r²SCAN gives V_O + 1H defect complex in a-InGaZnO₄ (3 K/ps quench) (q = +1, H–Zn = 1.72 Å, H–In = 1.96 Å, nearest O at 2.58 Å from H) (remark: a learned potential made the glass; this method's wavenumbers just missed their lab check) a highest harmonic wavenumber of H of 1298 cm-1 and a Bader charge of H of -0.45 e.